First-principles data

Within r²SCAN, LaNiN (P42/mmc) is found to have an ε″ (interband, 3 eV) of 8.2 and an ε″ (interband, 5 eV) of 6.5. Rh2ZnIn (Fm-3m) was studied in r²SCAN, where its ε″ (interband, 3 eV) equals 11 and its ε″ (interband, 5 eV) equals 4.4. Within r2SCAN+rVV10, Sb5Sm3Ti (P63/mcm) is found to have an ε″ (interband, 3 eV) of 16 and an ε″ (interband, 5 eV) of 11. Ba3RhZn (Pmmn) was studied in r2SCAN+rVV10, where its ε″ (interband, 0.5 eV) equals 47, its ε″ (interband, 0.75 eV) equals 30, its ε″ (interband, 1 eV) equals 19, its ε″ (interband, 1.25 eV) equals 21, its ε″ (interband, 1.5 eV) equals 18 and its ε″ (interband, 2 eV) equals 15. Hf6ZrIn (Amm2) was studied in r²SCAN, where its ε″ (interband, 0.5 eV) equals 80, its ε″ (interband, 0.75 eV) equals 60, its ε″ (interband, 1 eV) equals 51, its ε″ (interband, 1.25 eV) equals 38, its ε″ (interband, 1.5 eV) equals 26 and its ε″ (interband, 2 eV) equals 24. Within r²SCAN, Al3IrSc2 (R-3m) is found to have an ε″ (interband, 0.5 eV) of 66, an ε″ (interband, 0.75 eV) of 46, an ε″ (interband, 1 eV) of 36, an ε″ (interband, 1.25 eV) of 30, an ε″ (interband, 1.5 eV) of 22 and an ε″ (interband, 2 eV) of 18. Within r²SCAN, ZrRu2RhB (P4/mmm) is found to have an ε″ (interband, 0.5 eV) of 23, an ε″ (interband, 0.75 eV) of 25, an ε″ (interband, 1 eV) of 18, an ε″ (interband, 1.25 eV) of 14, an ε″ (interband, 1.5 eV) of 16 and an ε″ (interband, 2 eV) of 17. Within r²SCAN, YZrZn4 (Pmmm) is found to have an ε″ (interband, 0.5 eV) of 64, an ε″ (interband, 0.75 eV) of 25, an ε″ (interband, 1 eV) of 21, an ε″ (interband, 1.25 eV) of 24, an ε″ (interband, 1.5 eV) of 22 and an ε″ (interband, 2 eV) of 13. In2PmTbTe4 (P2/m) was studied in r2SCAN+rVV10, where its ε″ (interband, 3 eV) equals 19 and its ε″ (interband, 5 eV) equals 11. Al2Pt2Ti (Pmmn) was studied in r²SCAN, where its ε″ (interband, 0.5 eV) equals 33, its ε″ (interband, 0.75 eV) equals 38, its ε″ (interband, 1 eV) equals 30, its ε″ (interband, 1.25 eV) equals 22, its ε″ (interband, 1.5 eV) equals 22 and its ε″ (interband, 2 eV) equals 19. Within r²SCAN, AuCu2GeSe4 (I-42m) is found to have an ε″ (interband, 3 eV) of 5.9 and an ε″ (interband, 5 eV) of 6.9. Within r²SCAN, Cu3GeSSe3 (Cm) is found to have an ε″ (interband, 0.5 eV) of 21, an ε″ (interband, 0.75 eV) of 7.4, an ε″ (interband, 1 eV) of 3.4, an ε″ (interband, 1.25 eV) of 1.8, an ε″ (interband, 1.5 eV) of 1.9 and an ε″ (interband, 2 eV) of 5.3.